First-principles data

an isolated neutral Ag–Re atom pair (best candidate found for the electronic ground state) was studied in scalar-relativistic r2SCAN, where its energy gap between the two lowest electronic configurations found at 0.45 Å equals 0.28 eV, its energy gap between the two lowest electronic configurations found at 0.5 Å equals 0.22 eV, its energy gap between the two lowest electronic configurations found at 0.6 Å equals 0.70 eV, its energy gap between the two lowest electronic configurations found at 0.7 Å equals 0.28 eV, its energy gap between the two lowest electronic configurations found at 0.8 Å equals 0.59 eV and its energy gap between the two lowest electronic configurations found at 0.9 Å equals 0.57 eV. an isolated pair of neutral Mg and Bi atoms (lowest electronic state found) was studied in scalar-relativistic r2SCAN, where its energy gap between the two lowest electronic configurations found at 1.3 Å equals 0.21 eV, its energy gap between the two lowest electronic configurations found at 1.4 Å equals 0.04 eV, its energy gap between the two lowest electronic configurations found at 1.5 Å equals 0.15 eV, its energy gap between the two lowest electronic configurations found at 1.6 Å equals 0.37 eV, its energy gap between the two lowest electronic configurations found at 1.8 Å equals 0.87 eV and its energy gap between the two lowest electronic configurations found at 2.2 Å equals 0.60 eV. an isolated neutral Sc–Ga atom pair (best candidate found for the electronic ground state) was studied in scalar-relativistic r2SCAN, where its energy gap between the two lowest electronic configurations found at 0.5 Å equals 0.28 eV, its energy gap between the two lowest electronic configurations found at 0.9 Å equals 0.89 eV, its energy gap between the two lowest electronic configurations found at 1 Å equals 0.11 eV, its energy gap between the two lowest electronic configurations found at 1.1 Å equals 0.03 eV, its energy gap between the two lowest electronic configurations found at 1.2 Å equals 0.50 eV and its energy gap between the two lowest electronic configurations found at 1.3 Å equals 0.67 eV. Within scalar-relativistic r2SCAN, an isolated neutral Ar–Mo atom pair (best candidate found for the electronic ground state) is found to have an energy gap between the two lowest electronic configurations found at 0.7 Å of 0.76 eV, an energy gap between the two lowest electronic configurations found at 0.8 Å of 0.58 eV, an energy gap between the two lowest electronic configurations found at 1.1 Å of 0.40 eV, an energy gap between the two lowest electronic configurations found at 1.2 Å of 0.11 eV, an energy gap between the two lowest electronic configurations found at 1.3 Å of 0.35 eV and an energy gap between the two lowest electronic configurations found at 1.4 Å of 0.79 eV. an isolated neutral Sr–Au atom pair (best candidate found for the electronic ground state) was studied in scalar-relativistic r2SCAN, where its energy gap between the two lowest electronic configurations found at 0.35 Å equals 0.16 eV, its energy gap between the two lowest electronic configurations found at 0.4 Å equals 0.74 eV, its energy gap between the two lowest electronic configurations found at 0.45 Å equals 0.42 eV, its energy gap between the two lowest electronic configurations found at 0.5 Å equals 0.24 eV, its energy gap between the two lowest electronic configurations found at 0.6 Å equals 0.79 eV and its energy gap between the two lowest electronic configurations found at 0.7 Å equals 0.75 eV. Within scalar-relativistic r2SCAN, an isolated pair of neutral Ru and Tl atoms (lowest electronic state found) is found to have an energy gap between the two lowest electronic configurations found at 2 Å of 0.25 eV, an energy gap between the two lowest electronic configurations found at 2.2 Å of 0.37 eV and an energy gap between the two lowest electronic configurations found at 2.4 Å of 0.01 eV. Within scalar-relativistic r2SCAN, an isolated pair of neutral Co and Tl atoms (lowest electronic state found) is found to have an energy gap between the two lowest electronic configurations found at 1.8 Å of 0.61 eV, an energy gap between the two lowest electronic configurations found at 2 Å of 0.36 eV, an energy gap between the two lowest electronic configurations found at 2.2 Å of 0.24 eV and an energy gap between the two lowest electronic configurations found at 2.4 Å of 0.17 eV. Within scalar-relativistic r2SCAN, an isolated neutral Co–Sr atom pair (best candidate found for the electronic ground state) is found to have an energy gap between the two lowest electronic configurations found at 0.35 Å of 0.19 eV, an energy gap between the two lowest electronic configurations found at 0.45 Å of 0.96 eV, an energy gap between the two lowest electronic configurations found at 0.5 Å of 0.18 eV, an energy gap between the two lowest electronic configurations found at 0.6 Å of 0.04 eV, an energy gap between the two lowest electronic configurations found at 1.8 Å of 0.05 eV and an energy gap between the two lowest electronic configurations found at 2 Å of 0.81 eV. Within scalar-relativistic r2SCAN, an isolated neutral Si–Re atom pair (best candidate found for the electronic ground state) is found to have an energy gap between the two lowest electronic configurations found at 0.35 Å of 0.42 eV, an energy gap between the two lowest electronic configurations found at 0.4 Å of 0.73 eV, an energy gap between the two lowest electronic configurations found at 0.7 Å of 0.81 eV, an energy gap between the two lowest electronic configurations found at 0.8 Å of 0.80 eV, an energy gap between the two lowest electronic configurations found at 1.1 Å of 0.72 eV and an energy gap between the two lowest electronic configurations found at 1.2 Å of 0.33 eV. an isolated neutral In–Re atom pair (best candidate found for the electronic ground state) was studied in scalar-relativistic r2SCAN, where its energy gap between the two lowest electronic configurations found at 1 Å equals 0.30 eV, its energy gap between the two lowest electronic configurations found at 1.1 Å equals 0.32 eV, its energy gap between the two lowest electronic configurations found at 1.2 Å equals 0.11 eV, its energy gap between the two lowest electronic configurations found at 1.3 Å equals 0.08 eV, its energy gap between the two lowest electronic configurations found at 1.4 Å equals 0.65 eV and its energy gap between the two lowest electronic configurations found at 1.5 Å equals 0.47 eV. an isolated neutral O–Ca atom pair (best candidate found for the electronic ground state) was studied in scalar-relativistic r2SCAN, where its energy gap between the two lowest electronic configurations found at 0.1 Å equals 0.16 eV, its energy gap between the two lowest electronic configurations found at 0.125 Å equals 0.34 eV, its energy gap between the two lowest electronic configurations found at 0.15 Å equals 0.80 eV, its energy gap between the two lowest electronic configurations found at 0.2 Å equals 0.90 eV, its energy gap between the two lowest electronic configurations found at 0.25 Å equals 0.84 eV and its energy gap between the two lowest electronic configurations found at 0.4 Å equals 0.94 eV. an isolated neutral Ni–I atom pair (best candidate found for the electronic ground state) was studied in scalar-relativistic r2SCAN, where its energy gap between the two lowest electronic configurations found at 0.35 Å equals 0.55 eV, its energy gap between the two lowest electronic configurations found at 0.45 Å equals 0.97 eV, its energy gap between the two lowest electronic configurations found at 0.5 Å equals 0.10 eV, its energy gap between the two lowest electronic configurations found at 1.2 Å equals 0.68 eV, its energy gap between the two lowest electronic configurations found at 1.3 Å equals 0.57 eV and its energy gap between the two lowest electronic configurations found at 1.6 Å equals 0.67 eV. Within scalar-relativistic r2SCAN, an isolated pair of neutral In and Au atoms (lowest electronic state found) is found to have an energy gap between the two lowest electronic configurations found at 0.45 Å of 0.60 eV, an energy gap between the two lowest electronic configurations found at 0.7 Å of 0.94 eV, an energy gap between the two lowest electronic configurations found at 1.3 Å of 0.20 eV, an energy gap between the two lowest electronic configurations found at 1.4 Å of 0.55 eV, an energy gap between the two lowest electronic configurations found at 1.5 Å of 0.19 eV and an energy gap between the two lowest electronic configurations found at 1.6 Å of 0.68 eV. Within scalar-relativistic r2SCAN, an isolated neutral B–Rb atom pair (best candidate found for the electronic ground state) is found to have an energy gap between the two lowest electronic configurations found at 0.4 Å of 0.53 eV, an energy gap between the two lowest electronic configurations found at 0.45 Å of 0.46 eV, an energy gap between the two lowest electronic configurations found at 0.5 Å of 0.50 eV, an energy gap between the two lowest electronic configurations found at 0.6 Å of 0.39 eV, an energy gap between the two lowest electronic configurations found at 0.7 Å of 0.64 eV and an energy gap between the two lowest electronic configurations found at 2.2 Å of 0.78 eV. Within scalar-relativistic r2SCAN, an isolated neutral Ti–Cs atom pair (best candidate found for the electronic ground state) is found to have an energy gap between the two lowest electronic configurations found at 1.5 Å of 0.04 eV, an energy gap between the two lowest electronic configurations found at 1.6 Å of 0.24 eV, an energy gap between the two lowest electronic configurations found at 1.8 Å of 0.43 eV, an energy gap between the two lowest electronic configurations found at 2 Å of 0.43 eV, an energy gap between the two lowest electronic configurations found at 2.2 Å of 0.20 eV and an energy gap between the two lowest electronic configurations found at 2.4 Å of 0.11 eV. an isolated neutral Nb–Pd atom pair (best candidate found for the electronic ground state) was studied in scalar-relativistic r2SCAN, where its energy gap between the two lowest electronic configurations found at 0.3 Å equals 0.62 eV, its energy gap between the two lowest electronic configurations found at 0.4 Å equals 0.12 eV, its energy gap between the two lowest electronic configurations found at 0.45 Å equals 0.33 eV, its energy gap between the two lowest electronic configurations found at 0.6 Å equals 0.37 eV, its energy gap between the two lowest electronic configurations found at 0.7 Å equals 0.39 eV and its energy gap between the two lowest electronic configurations found at 0.8 Å equals 0.56 eV. Within scalar-relativistic r2SCAN, an isolated neutral Ar–Re atom pair (best candidate found for the electronic ground state) is found to have an energy gap between the two lowest electronic configurations found at 1.2 Å of 0.14 eV, an energy gap between the two lowest electronic configurations found at 1.3 Å of 0.47 eV, an energy gap between the two lowest electronic configurations found at 1.4 Å of 0.53 eV, an energy gap between the two lowest electronic configurations found at 1.5 Å of 0.58 eV, an energy gap between the two lowest electronic configurations found at 1.6 Å of 0.49 eV and an energy gap between the two lowest electronic configurations found at 1.8 Å of 0.08 eV. an isolated neutral C–Mg atom pair (best candidate found for the electronic ground state) was studied in scalar-relativistic r2SCAN, where its energy gap between the two lowest electronic configurations found at 0.25 Å equals 0.32 eV, its energy gap between the two lowest electronic configurations found at 0.3 Å equals 0.33 eV, its energy gap between the two lowest electronic configurations found at 0.35 Å equals 0.23 eV, its energy gap between the two lowest electronic configurations found at 0.4 Å equals 0.02 eV, its energy gap between the two lowest electronic configurations found at 0.45 Å equals 0.46 eV and its energy gap between the two lowest electronic configurations found at 0.7 Å equals 0.31 eV. Within scalar-relativistic r2SCAN, an isolated neutral Y–Ba atom pair (best candidate found for the electronic ground state) is found to have an energy gap between the two lowest electronic configurations found at 0.5 Å of 0.44 eV, an energy gap between the two lowest electronic configurations found at 0.6 Å of 0.29 eV, an energy gap between the two lowest electronic configurations found at 0.7 Å of 0.07 eV, an energy gap between the two lowest electronic configurations found at 0.8 Å of 0.91 eV, an energy gap between the two lowest electronic configurations found at 0.9 Å of 0.97 eV and an energy gap between the two lowest electronic configurations found at 1.2 Å of 0.09 eV. Within scalar-relativistic r2SCAN, an isolated pair of neutral He and Os atoms (lowest electronic state found) is found to have an energy gap between the two lowest electronic configurations found at 0.35 Å of 0.07 eV, an energy gap between the two lowest electronic configurations found at 0.4 Å of 0.45 eV, an energy gap between the two lowest electronic configurations found at 0.45 Å of 0.79 eV, an energy gap between the two lowest electronic configurations found at 1.1 Å of 0.90 eV, an energy gap between the two lowest electronic configurations found at 1.2 Å of 0.77 eV and an energy gap between the two lowest electronic configurations found at 1.3 Å of 0.61 eV. an isolated neutral Tc–Sb atom pair (best candidate found for the electronic ground state) was studied in scalar-relativistic r2SCAN, where its energy gap between the two lowest electronic configurations found at 2.4 Å equals 0.29 eV. Within scalar-relativistic r2SCAN, an isolated neutral C–Zr atom pair (best candidate found for the electronic ground state) is found to have an energy gap between the two lowest electronic configurations found at 0.5 Å of 0.35 eV, an energy gap between the two lowest electronic configurations found at 0.6 Å of 0.11 eV, an energy gap between the two lowest electronic configurations found at 0.7 Å of 0.17 eV, an energy gap between the two lowest electronic configurations found at 0.8 Å of 0.42 eV, an energy gap between the two lowest electronic configurations found at 0.9 Å of 0.61 eV and an energy gap between the two lowest electronic configurations found at 1 Å of 0.17 eV. an isolated pair of neutral K and Se atoms (lowest electronic state found) was studied in scalar-relativistic r2SCAN, where its energy gap between the two lowest electronic configurations found at 0.2 Å equals 0.74 eV, its energy gap between the two lowest electronic configurations found at 0.25 Å equals 0.53 eV, its energy gap between the two lowest electronic configurations found at 0.4 Å equals 0.90 eV, its energy gap between the two lowest electronic configurations found at 0.45 Å equals 0.02 eV, its energy gap between the two lowest electronic configurations found at 0.5 Å equals 0.22 eV and its energy gap between the two lowest electronic configurations found at 0.6 Å equals 0.01 eV. an isolated neutral Ni–Rh atom pair (best candidate found for the electronic ground state) was studied in scalar-relativistic r2SCAN, where its energy gap between the two lowest electronic configurations found at 0.3 Å equals 0.47 eV, its energy gap between the two lowest electronic configurations found at 0.5 Å equals 0.99 eV, its energy gap between the two lowest electronic configurations found at 0.6 Å equals 0.19 eV, its energy gap between the two lowest electronic configurations found at 0.7 Å equals 0.21 eV, its energy gap between the two lowest electronic configurations found at 0.8 Å equals 0.25 eV and its energy gap between the two lowest electronic configurations found at 0.9 Å equals 0.28 eV.